First-principles data

Q: What does r²SCAN-D4//ωB97X-D3(BJ) give for the gas-phase dissociation Ru(C6H6)2 → Ru(C6H6) + C6H6 (remark: not checked against measurements)?
A: The bond dissociation energy at 0 K is 2.04 eV.

Task: estimate the PBE0-D3(BJ)//ωB97X-D3(BJ) result for the TiH + Cl channel of gas-phase TiHCl dissociation (remark: not checked against measurements).
Answer: bond dissociation energy at 0 K 4.79 eV

Q: What does ωB97M-V//ωB97X-D3(BJ) give for the Zr(OH) + O channel of gas-phase ZrO(OH) dissociation (remark: not checked against measurements)?
A: The bond dissociation energy at 0 K is 7.52 eV.

Task: estimate the B2GP-PLYP-D3(BJ)//ωB97X-D3(BJ) result for the gas-phase dissociation ZrF2(NMe2) → ZrF2 + NMe2 (remark: not checked against measurements; a ground state's spin is unsure).
Answer: bond dissociation energy at 0 K 4.25 eV

Q: What does PBE0-D3(BJ)//ωB97X-D3(BJ) give for the gas-phase dissociation CMe → C + CH3 (remark: not checked against measurements)?
A: The bond dissociation energy at 0 K is 3.84 eV.

Task: estimate the B2GP-PLYP-D3(BJ)//ωB97X-D3(BJ) result for the gas-phase dissociation YMe → Y + CH3 (remark: not checked against measurements; an atom's spin-orbit lowering may be too small).
Answer: bond dissociation energy at 0 K 2.85 eV

Q: What does B2GP-PLYP-D3(BJ)//ωB97X-D3(BJ) give for the gas-phase dissociation YCl3(NCMe) → YCl3 + MeCN (NCMe: acetonitrile) (remark: not checked against measurements)?
A: The bond dissociation energy at 0 K is 1.42 eV.

Task: estimate the r²SCAN-D4//ωB97X-D3(BJ) result for the gas-phase dissociation SnMe2Br2 → SnMeBr2 + CH3 (remark: not checked against measurements).
Answer: bond dissociation energy at 0 K 2.54 eV

Q: What does B2GP-PLYP-D3(BJ)//ωB97X-D3(BJ) give for the gas-phase dissociation SnH2Me → SnH2 + CH3 (remark: not checked against measurements)?
A: The bond dissociation energy at 0 K is 1.67 eV.

Task: estimate the ωB97M-V//ωB97X-D3(BJ) result for the gas-phase dissociation TaCl2(OMe) → TaCl2 + OCH3 (remark: not checked against measurements; spin-contaminated; a ground state's spin is unsure).
Answer: bond dissociation energy at 0 K 5.14 eV

Q: What does r²SCAN-D4//ωB97X-D3(BJ) give for the ZrF₃(OH₂) + F channel of gas-phase ZrF₄(OH₂) dissociation (remark: not checked against measurements)?
A: The bond dissociation energy at 0 K is 6.71 eV.

Q: What does ωB97M-V//ωB97X-D3(BJ) give for the gas-phase dissociation GaH2(NMe2) → GaH(NMe2) + H (remark: not checked against measurements)?
A: The bond dissociation energy at 0 K is 3.49 eV.